Computed values

a-InGaZnO$_4$ at a low density of 5.53 g/cm³, Zn atom (bonded to 4 O at 1.89 to 2.03 Å), no defects, quench #8
functional: r²SCAN
remark: such values missed their lab check; a learned potential made the glass; the sign means little, as η is near 1
⁶⁷Zn quadrupolar coupling constant C_Q: 16.7 MHz
asymmetry parameter η of the electric field gradient tensor: 0.93